Mg2MnS6Sc2, (110) film, thickness t ≈ 10 Å (ordered-cell indices) by r²SCAN -> electron affinity 3.88 eV
(010)-oriented Ca2O6PbSn surface in P2_1/c, 5.8 Å slab by AM05 -> electron affinity 3.99 eV
NaSrAs in F-43m, (110) surface, 7.6 Å film by rVV10 -> electron affinity 3.28 eV
AsRhTi, (110) film, thickness t ≈ 8 Å (ordered-cell indices) by HSE03 -> electron affinity 3.85 eV
Hf2S10Sn2Zr in Cm, sheet, thickness 1 layer by DFT-LDA -> electron affinity 6.08 eV
In4Ga2Te3Se3 in Cm, sheet, 1 layer by HSE06+D3 (remark: doubtful) -> electron affinity 3.89 eV
(100)-oriented stannite copper cadmium germanium selenide surface, 8.6 Å slab by r²SCAN -> electron affinity 4.84 eV
(100)-oriented AuI7Pb2 surface in P-1, 12.9 Å slab by GGA-PBEsol -> electron affinity 4.94 eV
KLiCu2Cl4 in I222, (001) surface, 4.0 Å film by mBEEF (remark: doubtful: the result may owe much to the strain of another method's geometry) -> electron affinity 2.52 eV
HfS4Sn, P_S (next to 1 Hf and 2 Sn) in a sheet, dopant: P, 12.5% by r²SCAN (remark: doubtful) -> electron affinity 5.86 eV
(100)-oriented ordered In0.5Al0.5S surface in I4/mcm, 7.8 Å slab by r2SCAN+D4 -> electron affinity 4.95 eV
BaAgInP2 in C2/m, (110) surface, 8.1 Å film by r2SCAN+D4 -> electron affinity 2.42 eV
AsIrTe, (010) film, with a thickness of about 12 Å by GGA-PBEsol -> electron affinity 4.52 eV
(110)-oriented RbSTl surface in C2/m, 4.2 Å slab by GGA-PBEsol -> electron affinity 2.14 eV
(010)-oriented BaCs2I4 surface in C2/m, 10.1 Å slab by GGA-PBEsol -> electron affinity 2.11 eV
(100)-oriented AgCd2GaO4 surface in I-42m, 5.1 Å slab by GGA-PBEsol -> electron affinity 5.51 eV